First-principles data

We ran G0W0@r²SCAN, before the exciton on ZnBe8(SeO5)(SeO4)8 (P1) and found that its computed G₀W₀ quasiparticle gap (excitonic effects neglected) is 6.49 eV.
When Ga$_{3}$Se$_{2}$S(001) (#63) is calculated with r²SCAN+rVV10, the VBM depth below vacuum is 5.87 eV.